Crystal, Space group, System, Theory, Remark, Result
Co1 O6 Pb1 Ru1, "P312, trigonal", -, LDA+U, -, net spin moment 0.09 μB per atom
HfNbSi2C4, P3m1, -1.5% biaxial strain in the (0001) plane, HSE06, -, calculated Eg 0.00 eV
Hg1 K2 Se2, "I4/mmm, tetragonal", -, PBEsol, without LO-TO splitting, top zone-centre optical mode 259 cm⁻¹
ordered Zn0.25Cd0.75S0.25Te0.75, "R3m, rhombohedral", -, PBEsol+U, -, harmonic average of the effective mass of holes over crystal directions 0.145 m0